Computed values

With LDA, we obtain for an atomically thin sheet of VReSe₃S a formation energy of -0.64 eV/atom.
With PBE, we obtain for CsCl-type cobalt aluminide a formation energy of -0.61 eV/atom. In experiments on it, the formation enthalpy is -26.4 kcal/mol (CsCl type).